{"compound": "InGaZnO4 (amorphous, low density, 4.75 g/cm³)", "system": "Zn atom (neighbours O at 1.85 and 1.96 Å; H at 1.55 Å; nearest metal In at 3.24 Å; 1.55 Å from the defect) at interstitial H (charge -1; as H on metal; nearest metals Zn at 1.6 Å, In at 2.5 Å, Zn at 2.7 Å, Zn at 3.0 Å and In at 3.1 Å)", "method": "r²SCAN", "remark": "such values missed their lab check; a learned potential made the glass; usually not the lowest form at this charge; includes a lasting rearrangement of the glass", "⁶⁷Zn quadrupolar coupling constant C_Q [MHz]": 53.4, "EFG asymmetry parameter η": 0.64}